Simulation summary

- Bi2STeI2 (Pm): DFT (LDA) effective mass of electrons 0.24 m_0
- C8N4H24BrCl (P21): HLE16 effective mass of electrons 1.37 m_0
- Ag2TeI6 (R-3): PBEsol+D3 (remark: doubtful) effective mass of electrons 0.84 m_0
- AgP2BiSe6 (R-3), 2D form, 1-layer slab: r2SCAN+rVV10 effective mass of electrons 0.52 m_0
- BiSb5SeTe8 (Cm), 2D form, 2-layer: r2SCAN+D3(BJ) effective mass of electrons 0.12 m_0
- ordered InSe0.5S0.5 (Imm2), 2D form, 2-layer: r2SCAN+D3(BJ) effective mass of electrons 0.20 m_0
- KPdH (Cmcm): DFT-PBEsol effective mass of electrons 0.47 m_0
- CsRbCdNiF6 (F-43m): DFT-PBEsol (remark: not the ground state) effective mass of electrons 1.33 m_0
- AgGaSeSO8 (Cm): TASK effective mass of electrons 0.61 m_0
- CsRbBr2F2 (Cmcm): DFT-r2SCAN effective mass of electrons 1.42 m_0
- GaAl4PAs4 (Cm): DFT (LDA) (remark: doubtful) effective mass of electrons 0.33 m_0
- Mg5HgO6 (magnesium mercury oxide) (C2/m): r2SCAN+D3(BJ) effective mass of electrons 0.37 m_0
- 1T-HfSe2 (P-3m1), sheet, 4 layers: DFT (LDA) effective mass of electrons 0.33 m_0
- MnC2O6 (R-3), sheet, 4 layers: rVV10 effective mass of electrons 1.16 m_0
- BaSr2La4O9 (barium strontium lanthanum oxide) (R3): DFT-r2SCAN effective mass of electrons 0.59 m_0
- ordered SrSe0.75Te0.25 (Pmmm): DFT-r2SCAN (remark: doubtful) effective mass of electrons 0.38 m_0